Calculated properties

crystal; symmetry; method; magnetization M [Bohr magnetons per atom]
Cu2Au2NiCo3N2; Fmmm, no. 69; PBEsol; 0.35
PdFe3CuNi2; P1; r2SCAN; 1.52